First-principles data

With r2SCAN+U+rVV10, we obtain for ZnMn2WO6 in R3 a site magnetic moment (max.) of 4.16 μB, a magnetization of 0.00 T and a ferromagnetic stabilization energy relative to the lowest competing magnetic order of -21.3 meV per magnetic atom. With r2SCAN+DMFT at 600 K with a fixed double counting, paramagnetic, we obtain for LaMn2B6 in Immm, no. 71 (double counting: fixed, bands: r2scan, kelvin: 600) a paramagnetic DMFT band gap of 0.0 eV.